Calculated properties

Nd4S3Br6 [#15] was studied in r2SCAN+rVV10, where its C44 equals 31.6 GPa, its C55 equals 25.6 GPa, its C66 equals 7.3 GPa, its C15 equals 0.4 GPa, its C25 equals 3.2 GPa and its C35 equals -2.2 GPa.
SnPd8As2 [#2] was studied in r2SCAN meta-GGA, where its C11 equals 202 GPa, its C12 equals 137 GPa, its C13 equals 133 GPa, its C22 equals 184 GPa, its C23 equals 131 GPa and its C33 equals 232 GPa.
PdCo3Sb8 [#10] was studied in r2SCAN meta-GGA, where its C11 equals 155 GPa, its C12 equals 111 GPa, its C13 equals 57.9 GPa, its C22 equals 122 GPa, its C23 equals 45.5 GPa and its C33 equals 238 GPa.
AlCr2Si3 [#99] was studied in r2SCAN meta-GGA, where its C11 equals 263 GPa, its C12 equals 183 GPa, its C13 equals 107 GPa, its C33 equals 384 GPa, its C44 equals 211 GPa and its C66 equals 179 GPa.
Ni2MnNb [#123] was studied in r2SCAN meta-GGA, where its C11 equals 233 GPa, its C12 equals 140 GPa, its C13 equals 138 GPa, its C33 equals 320 GPa, its C44 equals 127 GPa and its C66 equals 114 GPa.
Within r2SCAN meta-GGA, PrPtF7 [P21/c] is found to have a C44 of 49.8 GPa, a C55 of 41.2 GPa, a C66 of 32.0 GPa, a C15 of 22.4 GPa, a C25 of -13.1 GPa and a C35 of 3.0 GPa.
BaGeIrO6 [#149] was studied in r2SCAN meta-GGA, where its C11 equals 213 GPa, its C12 equals 106 GPa, its C13 equals 59.4 GPa, its C33 equals 129 GPa, its C44 equals 36.7 GPa and its C15 equals -17.3 GPa.
Within r2SCAN meta-GGA, Ga5CoZr [#123] is found to have a C11 of 225 GPa, a C12 of 47.9 GPa, a C13 of 78.2 GPa, a C33 of 220 GPa, a C44 of 56.0 GPa and a C66 of 57.9 GPa.